When the (11-20) surface of CdZnTe2 (space group P3m1) (9.0 Å film) is calculated with PET-OMAD-S (machine-learned potential), the surface energy is 0.22 J/m2. We ran PBE on the (0001) surface plane of RhPt2 (space group P-3m1, trigonal) (20.4 Å film) and found that its surface energy is 1.33 J/m2. When the (11-20) surface plane of Cd5S3SeTe (space group R3m, rhombohedral) (6.4 Å film) is calculated with PBE (remark: doubtful: it includes the strain energy of another functional's geometry), the surface energy is 0.28 J/m2. When the (11-20) surface plane of Ge3Si2C (space group P3m1, trigonal) (5.6 Å film) is calculated with PBEsol, the surface energy is 0.82 J/m2. When the (0 1 0) surface plane of FeB-type TiSi (3.6 Å film) is calculated with PET-MAD-S 1.6 (machine-learned potential), the surface energy is 1.99 J/m2. We ran PBE on the (001) surface of bcc Fe (space group Im-3m) (18.4 Å film) and found that its surface energy is 2.58 J/m2. In experiments on Fe (bcc, Im-3m), the mean surface energy is 2.1 J/m². When the (001) surface of YNbO4 (space group P21) (10.6 Å film) is calculated with SevenNet-l3i5 (machine-learned potential), the surface energy is 1.60 J/m2. When the (11-20) surface of wurtzite MgSe (space group P63mc) (8.4 Å film) is calculated with PW91 (remark: doubtful: it includes the strain energy of another functional's geometry), the surface energy is 0.47 J/m2.